Crystal & Space group & Case & Functional & Remark & net magnetization [μB/atom] \\
\hline
NaLaVO4 & P4/nmm & - & HSE12 & not the ground state & 0.1 \\
cubic chromium monogermanide & P2_13 & +1.5% (001) biaxial strain & LDA & - & 0.4 \\
rhombohedral CaRuPb2O6 & R-3 & - & BLYP & - & 0.2 \\
hexagonal ScMnPb & P6_3/mmc & - & TM & - & 0.9 \\
trigonal MnNiPdS6 & P312 & - & HISS & not the ground state & 0.3 \\
Hg2Mn3S2Te3 & R3m & - & PBEsol & not the ground state & 1.5 \\
BaIrF6 & R-3m & +1.5% biaxial strain in the (11-20) plane & LDA & - & 0.1 \\
cubic Ta2CrCo & Fm-3m & lattice parameters set to Ta2CrRu values & LDA & - & 0.3 \\
triclinic LaY5Mo2O12 & P1 & - & WC & - & 0.3 \\
trigonal NbMoSeTe3 & P3m1 & +1.5% (0001) biaxial strain & HSE06 & - & 0.2 \\
tetragonal Co4Pt & I4/m & - & HSE06 & - & 1.7 \\
cubic Gd3AlC & Pm-3m & (001) in-plane biaxial strain of -3.6%, no out-of-plane cell relaxation & LDA & - & 4.2 \\
tetragonal Ti3WAu2 & P4/mmm & - & TM & doubtful & 0.2 \\
rhombohedral RuCuBi2O6 & R3 & at 2 gigapascals & HSE06 & not the ground state & 0.3 \\
orthorhombic Mn2OsSi & Pmmm & - & OFR2 & doubtful & 0.5 \\
rhombohedral vanadium disulfide & R-3m & (0001) in-plane biaxial strain of +1.6%, no out-of-plane cell relaxation & r²SCAN+D3(BJ) & - & 0.3 \\